Reacted Si2H6 (split into H5NSi (with NH2 from the slab, with no bond to the surface) and SiH3 (on Si)) on Si(100)-(2×1) with every dimer capped by one NH₂ and one H, the NH₂ groups aligned on one side of the row (surface concentration Γ = 0.85 nm⁻²) was studied in r2SCAN on r2SCAN+rVV10 geometries (remark: other products may be lower), where its E_vac(with adsorbate) − E_vac(without adsorbate) equals 0.32 eV.

Within ωB97M-V//ωB97X-D3(BJ), the reactant complex of the gas-phase oxidative addition NbCp(CO)3 + SiH2Cl2 → NbH(SiHCl2)Cp(CO)3 (singlet state) (remark: not checked against measurements) is found to have a relative enthalpy at 298 K (vs. separated reactants) of -58.4 kJ mol⁻¹.

Within PBE0-D3(BJ)//ωB97X-D3(BJ), the gas-phase ion-pair formation e⁻ + Zr(NMe2)3(SMe) → Zr(NMe2)2(SMe)⁺ + NMe2⁻ + e⁻ (remark: not checked against measurements) is found to have a thermodynamic threshold (T = 0 K) of 8.82 eV.

A self-supporting film (orientation (001), thickness 1.79 nm) of PtSi (Pnma, orthorhombic) ([010] transport at 300 K, 24 atomic layers, two Si-terminated surfaces with an as-cut outer Si–Pt interlayer distance of 0.66 Å) was studied in PBEsol + non-self-consistent spin-orbit coupling on rescaled r2SCAN geometries (remark: not checked against measurements), where its ballistic conductance per unit width G/W equals 10.1 G₀/nm, its Sharvin conductance per unit cross section GSh/A equals 0.439 ×10¹⁵ S/m², its (G_bal/A)/(G_bal/A)_bulk equals 1.08 and its σ/σ_bulk (same constant τ) equals 0.918.

Within GGA-PBEsol, the Rh_3 cluster on α-cristobalite SiO₂(101) (4.9 NH₂/nm²) (not reacted with the substrate) (remark: the same calculation in r2SCAN+rVV10 missed its lab check; may include a change of the surface itself; rests on an intact structure that is metastable against reacting with the surface; the surface is metastable, as it has a lower form) is found to have a relative energy of the upright or heaped isomer with respect to the flat-lying isomer of -0.48 eV.

The reaction H* + H* → H2(g) (recombinative desorption) at two bonded surface atoms (In-H and N-H) on InN (112̄0) surface, otherwise clean (1.40 nm² simulation cell) was studied in RPBE//r2SCAN+rVV10 (remark: not checked against measurements), where its ΔE_rxn (separated products) equals 1.04 eV, its reaction energy to the adsorbed products, before desorption equals 1.11 eV and its product desorption energy equals -0.07 eV.

Within ωB97M-V//r2SCAN+rVV10, the reaction N2H4(g) + H* → N2H3* + H2(g) (exchange with a surface group; the molecule's H atom bonds to the surface group's H atom, and the rest of the molecule stays on the surface) at a surface Ga atom on H-covered GaN(0001) surface (H on 3 of every 4 surface atoms, 1.05 nm² slab cell) (remark: not checked against measurements) is found to have an E_ads before reaction (negative = bound) of -1.91 eV, a ΔE_rxn from the separated reactants to the separated products of -1.30 eV, a reaction energy to the adsorbed product state, referenced to the separated reactants, before desorption of -1.54 eV and a product desorption energy of 0.24 eV.

Within ωB97M-V//ωB97X-D3(BJ), the metathesis reaction WBr₅ + SiCl₄ → WBr₄Cl + SiBrCl₃ in the gas phase (remark: not checked against measurements; strong spin-orbit coupling is left out) is found to have a heat of reaction ΔH at 298 K of 6.3 kJ mol⁻¹, a molar Gibbs energy change on reaction at 100 °C and a pressure of 1 bar of 1.1 kJ mol⁻¹, a molar Gibbs energy change on reaction at 200 °C and a pressure of 1 bar of -0.4 kJ mol⁻¹, a molar Gibbs energy change on reaction at 300 °C and a pressure of 1 bar of -1.9 kJ mol⁻¹ and a molar Gibbs energy change on reaction at 400 °C and a pressure of 1 bar of -3.4 kJ mol⁻¹.